## α-Al₂O₃ (R3̄c), Cl–Si complex (Cl_O–Si_Al), charge -1, spin 1/2, about C1 symmetry, nucleus: Al with 5 O at 1.80 to 1.99 Å and 1 Cl at 2.13 Å, 4.49 Å from the atom with the most spin
DD-PBE0 on HSE06 geometries results
²⁷Al quadrupolar coupling constant: -4.90 MHz
site spin magnetisation (Voronoi-cell integration): 0.009 electrons